First-principles data

TiNbO₄(100) surface [Cmmm, orthorhombic], thickness t = 10.0 Å by DFT-PBEsol → density of states within about 0.2 eV of the Fermi level 0.455 states/eV per atom
CsNbWO₆ [Imma, orthorhombic], neutral vacant O site (VO) (next to 2 Nb), supercell of 36 atoms by vdW-DF-cx → largest spin moment on one atom 0.363 μB
ordered Hf₀.₇₅Zr₀.₂₅Mn₂ [P3m1, trigonal] by DFT-PBE → density of states within about 0.4 eV of the Fermi level 1.219 states/eV per atom, spin polarisation near the Fermi level 15.53 %, largest spin moment on one atom 0.963 μB
NbOBrI [C2] by PBE+D3(BJ) → mean spacing of the layers 7.181 Å
AgP2 [P21/c], (001) surface, 18.1 Å film by r2SCAN+D4 → electron affinity 5.0 eV
L11 NiCu(11-20) surface, thickness t = 6.2 Å by DFT-r2SCAN → density of states within about 0.2 eV of the Fermi level 0.815 states/eV per atom, spin polarisation near the Fermi level -70.02 %, largest spin moment on one atom 0.806 μB
NiAs-type chromium monoantimonide(10-10) surface [P6₃/mmc, hexagonal], thickness t = 7.0 Å by DFT-PBE → magnetic moment 1.5 μB/atom
ordered W₀.₅Mo₀.₅(010) surface [Cmmm, orthorhombic], thickness t = 13.5 Å by DFT-r2SCAN → work function 4.7 eV